Within rev-vdW-DF2, SiH3SiHSiH3/Si-terminated TaSi2(10-12) with an Ta precoverage of 17.7 nm⁻² (1.53 nm² cell) (remark: the layer has a lower arrangement that the search missed) is found to have a shortest Si–Ta bond length between adsorbate and surface of 2.59 Å, a shortest H–Ta bond length between adsorbate and surface of 1.93 Å, a largest Si-H bond length inside the adsorbate of 1.74 Å and a max. Si-Si bond length (adsorbate) of 2.41 Å.